Calculated properties

Q: What does PBEsol+D3(BJ) give for a two-dimensional crystal of ordered In₀.₇₅Ga₀.₂₅Te₀.₇₅Se₀.₂₅ (remark: doubtful)?
A: The valence band maximum below the vacuum level is 5.23 eV.

Q: What does HSE06 give for I incorporated on the Se sublattice (I_Se) (next to 4 Mg) in ordered Mg₀.₄Hg₀.₂Zn₀.₄Se (I4̄m2, #119) (1 in every 25 substituted)?
A: The substitution energy E_sub is 1.88 eV.

Q: What does r2SCAN give for the (112̄0) surface of Bi₃In₄Au₃ (P3m1, #156) (d_slab = 4.4 Å)?
A: The mean nearest-neighbor separation is 2.836 angstrom, the distance between the top and bottom atomic planes of the slab is 4.295 angstrom and the minimum interatomic distance is 2.765 angstrom.

Q: What does vdW-DF-cx give for a neutral missing I atom (v_I) (next to 1 Ga, 3 In and 2 Na) in GaIn₂NaI₄ (P2/m, #10) (32 atoms per supercell)?
A: The total spin moment m_s of the cell is 0.995 μB and the maximum spin magnetic moment on a single atom is 0.098 μB.